rutile-type RhO2 was studied in DFT-r2SCAN (remark: the magnetic order is undecided), where its magnetic moment equals 0.24 μB per atom.
The (111) facet of tetragonal PbGe3 [P-4m2, tetragonal] was studied in DFT-r2SCAN, where its surface energy equals 0.66 J/m².
Within HSE06+D3, orthorhombic SnAsSe [Pnna, orthorhombic] is found to have a calculated band gap of 1.64 eV.
chalcopyrite SnZnAs2 (temperature: 300, bands: hse06, carriers: electrons, doping: 19) was studied in AMSET without the carriers' screening of phonons (r2SCAN's bands fitted to HSE06's, with spin-orbit coupling), where its Seebeck coefficient with 10¹⁹ electrons per cm³ at 300 K by AMSET equals -45 μV/K, its peak power factor with electrons at 300 K by AMSET equals 11.1 μW/(cm K²), its peak power factor with electrons at 300 K by AMSET along the best axis equals 11.4 μW/(cm K²), its ratio of the best axis's peak power factor with electrons at 300 K by AMSET to the worst axis's at that doping equals 1.1 and its peak figure of merit with electrons at 300 K for an assumed lattice equals 0.28.
cubic FeRu2Si [Fm-3m, cubic] was studied in DFT-PBEsol, where its shear modulus equals 132 GPa and its Young's modulus equals 340 GPa.
hexagonal Mn6ZrGe6 [P6/mmm, hexagonal] was studied in DFT-r2SCAN, where its bulk modulus equals 144 GPa.
Within a fit to the RPA's screening (on r2SCAN's bands), monoclinic AlInSeS2 [Cc, monoclinic] is found to have an inverse range of the screening of 1.21 Å⁻¹.
Within rev-vdW-DF2, trigonal SnB2O3F2 [P31m, trigonal] is found to have a volume of 10.5 Å³ per atom.
Within r2SCAN+rVV10, the (011) facet of orthorhombic Au2BaSiSe4 [C2221, orthorhombic] is found to have an ionization energy of 5.50 eV.
Within r2SCAN+U, orthorhombic Ti2CoO5 [Cmcm, orthorhombic] is found to have a bulk modulus of 188 GPa.
Within Boltzmann equation in r2SCAN, with Pt's mass set to 27, PtAlO4 [Cmmm] (temperature: 300, mass of: Pt, mass: 27.0) (remark: without scattering by electrons; metallic, and in good metals electrons carry most of the heat; the lattice part leaves out scattering by electrons, so may be too high) is found to have a mean lattice thermal conductivity at 300 K by the Boltzmann equation in r2SCAN, with one element's mass changed of 65.67 W/(m K), a lattice thermal conductivity in its best direction at 300 K by the Boltzmann equation in r2SCAN, with one element's mass changed of 97.61 W/(m K), a lattice thermal conductivity in its worst direction at 300 K by the Boltzmann equation in r2SCAN, with one element's mass changed of 36.96 W/(m K), a ratio of the best direction's lattice thermal conductivity to the worst's at 300 K by the Boltzmann equation in r2SCAN, with one element's mass changed of 2.64, a mean lattice thermal conductivity with one isotope of each element at 300 K by the Boltzmann equation in r2SCAN, with one element's mass changed of 65.93 W/(m K) and a lattice thermal conductivity along a at 300 K by the Boltzmann equation in r2SCAN, with one element's mass changed of 62.44 W/(m K).
tetragonal CuCa2LiN2 [P42/mnm, tetragonal] was studied in r2SCAN+rVV10, where its magnetic moment equals 0.00 μB per atom.
orthorhombic TiPrN2 [Pmmn, orthorhombic] was studied in r2SCAN, harmonic, where its lowest optical phonon at Γ (negative if imaginary) by r2SCAN equals 96 cm⁻¹, its highest phonon at Γ without the LO shift by r2SCAN equals 632 cm⁻¹, its lowest phonon among the waves that double the cell (negative if imaginary) by r2SCAN equals 57 cm⁻¹, its most imaginary phonon (negative, or 0 if there is none) by r2SCAN equals 0 cm⁻¹, its top of the phonon spectrum by r2SCAN equals 696 cm⁻¹ and its mean phonon frequency by r2SCAN equals 324 cm⁻¹.
tetragonal LaAsO4 [I41/amd, tetragonal] was studied in DFT-r2SCAN, where its volume equals 15.0 Å³ per atom.
Within DFT-r2SCAN, orthorhombic Zn2SrO3 [Cmc21, orthorhombic] is found to have a volume of 14.2 Å³ per atom.
CuAu-ordered GaAlN2 [P-4m2] was studied in DD-RSH-CAM with spin-orbit coupling, where its calculated excess of the least direct gap over the band gap by DD-RSH-CAM equals 0.00 eV.